Calculated properties

Calculations on Cl substituted for Co in the [1-10]-tilt Σ9 (221) symmetric grain boundary of fluorite CoSi<sub>2</sub> (solute swapped for a Co atom 0.6 Å from the plane of the boundary, one per 1.27 nm² of boundary area) with r²SCAN (remark: not checked against measurements) yield a segregation energy from a substitutional site in bulk CoSi2 (negative if bound) of 0.02 eV.
With rev-vdW-DF2, we obtain for N at the transition state for diffusion into the stepped Ru(10-15) surface (θ_N = 4.9 nm⁻² (5 atoms/cell), least-bound adatom between its lowest on-surface minimum and its lowest subsurface minimum at depth ≤ 2.15 Å, rest of the adlayer still adsorbed) a vibrational frequency of N in the fixed host (lower of two modes across the path) of 410 cm⁻¹ and a vibrational frequency of N in the fixed host (higher of two modes across the path) of 775 cm⁻¹.
Calculations on Ag diffusion along the Σ3 (112)[1-10] symmetric tilt grain boundary in fcc Rh with RPBE (remark: the same calculation in r2SCAN missed its lab check) yield a migration barrier of the pair of substitutional Ag and a vacancy on Rh sites (along [1-10]) of 1.17 eV, a migration barrier of the pair of substitutional Ag and a vacancy on Rh sites (along [11-1]) of 1.38 eV, a migration barrier of the Ag interstitial or interstitialcy (along [1-10]) of 1.00 eV and a migration barrier of the Ag interstitial or interstitialcy (along [11-1]) of 1.05 eV.
With RPBE on r2SCAN+rVV10 geometries, we obtain for a shorted capacitor of tetragonal (P4mm) PbZr0.5Ti0.5O3 (001) between Ir(001) electrodes (17 cation planes thick, ending in (Zr,Ti)O2, ordered alloy, fcc Ir strained to fit the film, abrupt single-domain model) (remark: the same calculation in HSE06 missed its lab check; carriers spilled into the film in r2SCAN+rVV10, so barriers and fields reflect a pinned band edge, not the interface) an electron barrier (interface that the polarization points away from) of 0.98 eV, an electron barrier (interface that the polarization points toward) of -0.15 eV, a hole barrier (interface that the polarization points away from) of 1.53 eV and a hole barrier (interface that the polarization points toward) of 2.65 eV.